We ran HSE06@PBE on an ultrathin sheet of platinum(IV) selenide (parallel bilayer, Se-on-Pt stacking) and found that its electron affinity is 4.36 eV.
When a sheet of PbHgTe2 (two layers, parallel, Te over a hollow) is calculated with DFT-LDA (remark: doubtful), the electron affinity is 5.03 eV.
When a sheet of InGaSSe (two layers, turned 180°, Se over In) is calculated with r²SCAN (remark: doubtful), the electron affinity is 4.79 eV.
When an ultrathin sheet of germanium carbide (180°-twisted bilayer, C-on-Ge stacking) is calculated with rev-vdW-DF2, the electron affinity is 3.25 eV.
When a sheet of BiSbTe3 (two layers, turned 180°, Te over Bi) is calculated with HSE06@PBE (remark: doubtful), the electron affinity is 4.17 eV.
We ran PBE+D3(BJ) on an ultrathin sheet of WSTe (parallel bilayer, S-on-W stacking) (remark: doubtful) and found that its electron affinity is 3.01 eV.
We ran HSE on an ultrathin sheet of In2SeS (parallel bilayer, Se-on-S stacking) (remark: doubtful) and found that its electron affinity is 4.48 eV.
When an ultrathin sheet of molybdenum(IV) telluride is calculated with rev-vdW-DF2, the electron affinity is 3.96 eV.
When an ultrathin sheet of stannic sulfide (two monolayers stacked with a 180° twist, sulfur above sulfur) is calculated with DFT-LDA, the electron affinity is 5.52 eV.
When an ultrathin sheet of Cd2PCl is calculated with r2SCAN+D3(BJ) (remark: doubtful), the electron affinity is 4.27 eV.
When an ultrathin sheet of SbBiSeTe2 (two monolayers in the same orientation, tellurium above tellurium) is calculated with PBE+D3, the electron affinity is 4.55 eV.
We ran PBE+D3(BJ) on a sheet of ScBiSe2Te (remark: doubtful) and found that its electron affinity is 3.99 eV.
When an ultrathin sheet of InGaSeTe (parallel bilayer, Te-on-In stacking) is calculated with DFT-LDA (remark: doubtful), the electron affinity is 4.75 eV.
When an ultrathin sheet of MoSTe (parallel bilayer, S-on-Mo stacking) is calculated with PBE+D3(BJ) (remark: doubtful), the electron affinity is 3.29 eV.
We ran rVV10 on an ultrathin sheet of lead monoselenide (two monolayers stacked with a 180° twist, lead above lead) (remark: doubtful) and found that its electron affinity is 5.80 eV.
We ran HSE on an ultrathin sheet of tungsten(IV) telluride (bilayer, 180° twist, Te above a hollow site) and found that its electron affinity is 3.41 eV.